Calculated properties

Calculations on a (10$\bar{1}$0)-oriented Cu$_{2}$In$_{3}$Y$_{3}$ surface [P$\bar{6}$2m, hexagonal] (12.9 Å slab) with LDA yield a calculated band gap of 0.0 eV.